crystal & space group & system & functional & remark & result \\
\hline
AgAl & Fd-3m & - & PBEsol & - & density of states N(E) averaged over approximately E$_{F}$ ± 0.2 eV 0.297 states/eV per atom \\
PdNi$_{2}$P & - & (010)-oriented slab, ≈8-Å-thick layer with the outermost Pd substituted by Li, indices in the ordered crystal's lattice basis & r2SCAN & - & density of states N(E) averaged over approximately E$_{F}$ ± 0.2 eV 0.430 states/eV per atom \\
hexagonal NbNi$_{2}$Al & P6$_{3}$/mmc, no. 194 & (11-20) surface plane, 10.0-Å-thick slab & r2SCAN & - & density of states N(E) averaged over approximately E$_{F}$ ± 0.2 eV 0.685 states/eV per atom \\
trigonal ZnBi$_{2}$O$_{6}$ & P-31m, no. 162 & - & LDA & - & density of states N(E) averaged over approximately E$_{F}$ ± 0.2 eV 0.335 states/eV per atom \\
tetragonal BaCu$_{2}$Sb$_{2}$ & P4/nmm, no. 129 & (100) surface plane, 6.9-Å-thick slab & HISS & - & density of states N(E) averaged over approximately E$_{F}$ ± 0.2 eV 0.358 states/eV per atom \\
tetragonal Ti$_{5}$Zn$_{2}$Al & I4/mmm, no. 139 & (100) surface plane, 7.9-Å-thick slab & HSE06 & - & density of states N(E) averaged over approximately E$_{F}$ ± 0.2 eV 0.588 states/eV per atom \\
cubic LaIrGe & P2$_{1}$3, no. 198 & (001) surface plane, 9.7-Å-thick slab & MS-PBEl & - & density of states N(E) averaged over approximately E$_{F}$ ± 0.2 eV 0.608 states/eV per atom \\
tetragonal CaCu$_{4}$Zn$_{2}$ & I4/mmm, no. 139 & (101) surface plane, 11.7-Å-thick slab & r2SCAN & doubtful & density of states N(E) averaged over approximately E$_{F}$ ± 0.2 eV 0.298 states/eV per atom \\
rhombohedral PtPdNi$_{2}$ & R-3m, no. 166 & (11-20) surface plane, 4.0-Å-thick slab & HSE06 & - & density of states N(E) averaged over approximately E$_{F}$ ± 0.2 eV 0.275 states/eV per atom; spin polarization P close to the Fermi level -8.02 % \\
CoPt$_{3}$Ni$_{3}$ & - & (010)-oriented slab, ≈7-Å-thick layer with the outermost Pt substituted by Ru, indices in the ordered crystal's lattice basis & r2SCAN & - & density of states N(E) averaged over approximately E$_{F}$ ± 0.2 eV 0.971 states/eV per atom; spin polarization P close to the Fermi level -57.04 %; maximum local spin moment 2.154 μB \\
tetragonal Y$_{5}$Cu$_{4}$Ga & P4/mmm, no. 123 & (110) surface plane, 9.7-Å-thick slab & HSE12s & - & density of states N(E) averaged over approximately E$_{F}$ ± 0.2 eV 0.705 states/eV per atom \\
orthorhombic In$_{2}$Se (indium(I) selenide) & Cmcm, no. 63 & (001) surface plane, 15.0-Å-thick slab & PBEsol & - & density of states N(E) averaged over approximately E$_{F}$ ± 0.2 eV 0.222 states/eV per atom \\